(1-102) face of alpha-phase Al$_2$O$_3$, hydroxylated to 4.1 terminally bound and 4.1 bridge-bonded OH per nm², Cl atom (bonded to Al of the surface; accepting 2 H bonds from O) of reacted SiH2Cl2 (split into ClH2Si (on O) and Cl (on Al)), at a coverage of 0.82/nm² | r2SCAN+rVV10 (remark: other products may be lower) | bond length Cl-Al (to the surface): 2.35 Å | shortest hydrogen-bond length from H to its acceptor (accepted from O): 1.77 Å | height above the adsorbate-free surface's top heavy atom: 0.7 Å
bare C54-phase TiSi$_2$(001), Cl atom (in CH3AlCl2; bonded to Al, and to Ti of the surface; one of 2 alike) of reacted AlMeCl2 (inserted into a surface bond), at a coverage of 0.64/nm² | r2SCAN+rVV10 (remark: the thin slab distorts; the surface is metastable, as it has a lower form; other products may be lower) | bond length Cl-Al: 2.32 Å | bond length Cl-Ti (to the surface): 2.55 Å | height above the adsorbate-free surface's top heavy atom: 2.5 Å